r2SCAN predicts that PbCdS₂ in P3m1 has a calculated smallest direct gap of 2.149 eV.

PBEsol gives CuAgZnSiSe₂Te₂ in C2 (remark: doubtful: the gap is so narrow that the bands may be crossed or inverted) a calculated smallest direct gap of 0.018 eV.